Computed values

InAlRaTe₄ in I222, uniaxial [100] strain of +1.2% by HSE06 → longest Ra bond length in the first coordination shell 3.734 Å, avg. transverse strain ε_T -0.313 %